{"formula": "Fd-3m TiW (100) [bcc (100)] on top of Pm-3m Ca3SnO (100)", "xc": "r2SCAN+rVV10", "remark": "this method failed a lab check: work of separation", "interfacial work of separation [J/m2]": 1.33}
{"formula": "NiAl on AlGaN2(000-1)", "xc": "r2SCAN with HSE06 band edges", "remark": "this method failed its lab check", "Schottky barrier height for electrons [eV]": 1.29, "Schottky barrier height for holes [eV]": 2.89}
{"formula": "PbI2/MoSe2 bilayer", "xc": "r2SCAN+rVV10 with HSE06 band edges", "remark": "this method failed a lab check: barrier for holes", "barrier height for holes going from MoSe2 to PbI2 [eV]": 1.186}
{"formula": "P63/mmc V2AlC (0001)/P21/c As2Se3 (010) interface", "xc": "r2SCAN+rVV10 with HSE06 band edges", "remark": "this method failed a lab check: a barrier's change between two metals on one substrate", "Schottky barrier height for electrons [eV]": 1.52, "Schottky barrier height for holes [eV]": 0.45}
{"formula": "film of I-42d CuAlS2 (110) on P-4m2 Si3Ge (112) [diamond structure (110)]", "xc": "r2SCAN+rVV10", "remark": "not checked against measurements", "barrier height for holes going from CuAlS2 to Si3Ge [eV]": -0.91, "barrier height for electrons going from Si3Ge to CuAlS2 [eV]": 0.88}
{"formula": "R-3m Sr3P2O8(0001) on C2/c Y2MoO6(110)", "xc": "r2SCAN+rVV10 with HSE06 band edges", "barrier height for holes going from Sr3P2O8 to Y2MoO6 [eV]": -0.46, "barrier height for electrons going from Y2MoO6 to Sr3P2O8 [eV]": 3.75}
{"formula": "crystalline RuW on amorphous ZrO2 with 2 O/nm² between them", "xc": "r2SCAN with HSE06 band edges", "remark": "a learned potential made the glass; doubtful", "Schottky barrier height for holes [eV]": 3.646}
{"formula": "film of P213 RuSi (110) on F-43m BP (110)", "xc": "r2SCAN+rVV10 with HSE06 band edges", "barrier height for holes going from RuSi to BP [eV]": 0.84, "barrier height for electrons going from BP to RuSi [eV]": -0.41}
{"formula": "Hg0.0625Zn0.9375S0.375Te0.625/Cd0.5625Mg0.4375S0.6875Te0.3125 on a (001) InP substrate", "xc": "HSE06 + spin-orbit coupling", "barrier height for electrons going from Hg0.0625Zn0.9375S0.375Te0.625 to Cd0.5625Mg0.4375S0.6875Te0.3125 [eV]": -0.306, "barrier height for holes going from Hg0.0625Zn0.9375S0.375Te0.625 to Cd0.5625Mg0.4375S0.6875Te0.3125 [eV]": 0.434, "theoretical band gap Eg of Hg0.0625Zn0.9375S0.375Te0.625 [eV]": 1.700, "theoretical band gap Eg of Cd0.5625Mg0.4375S0.6875Te0.3125 [eV]": 1.828}
{"formula": "Sb in place of Si at the interface of MoSi2(110) on Si(001)", "case": "1.12×10¹⁴ per cm²", "xc": "DFT-HSE06", "remark": "an idealized interface; the same calculation in r2SCAN failed its lab check", "Schottky barrier height for electrons [eV]": 0.72, "hole Schottky barrier height [eV]": 0.43}
{"formula": "Si1−xGex (x = 0.375)/Si1−xGex (x = 0.0625) on a (001) Si0.9375Ge0.0625 substrate", "xc": "HSE06 + spin-orbit coupling", "barrier height for electrons going from Si0.625Ge0.375 to Si0.9375Ge0.0625 [eV]": -0.116, "barrier height for holes going from Si0.625Ge0.375 to Si0.9375Ge0.0625 [eV]": 0.325, "theoretical band gap Eg of Si0.625Ge0.375 [eV]": 0.885, "theoretical band gap Eg of Si0.9375Ge0.0625 [eV]": 1.094}
{"formula": "R-3c Ga2O3 (01-12) on top of F-43m LiZnN (110)", "xc": "r2SCAN+rVV10", "interfacial work of separation [J/m2]": 2.18, "shortest nearest-neighbor distance across the interface [Å]": 1.80, "interface dipole (ID) [eV]": 1.22}
{"formula": "Fm-3m Co2MnSi (111) on top of P-3m1 Ho2O2Se (0001)", "xc": "r2SCAN+rVV10", "shortest nearest-neighbor distance across the interface [Å]": 1.91, "interface dipole (ID) [eV]": 1.08}
{"formula": "As_Si substitutional impurity at the NiSi(212)∥Si(001) interface", "case": "1.69×10¹⁴ cm⁻²", "xc": "DFT-HSE06", "remark": "a nearly equal site gives another shift; an idealized interface; the same calculation in r2SCAN failed its lab check", "Schottky barrier height for electrons [eV]": 0.38, "hole Schottky barrier height [eV]": 0.77}
{"formula": "film of Pn-3m Ag2O (110) on P-62m SrP (10-10)", "xc": "r2SCAN+rVV10 with HSE06 band edges", "barrier height for holes going from Ag2O to SrP [eV]": -0.83, "barrier height for electrons going from SrP to Ag2O [eV]": -0.94}
{"formula": "R-3m Pt3Te4 (0001) on top of Pmn21 Cu2CdSiS4 (110)", "xc": "r2SCAN+rVV10", "shortest nearest-neighbor distance across the interface [Å]": 3.04, "interface dipole (ID) [eV]": -0.25}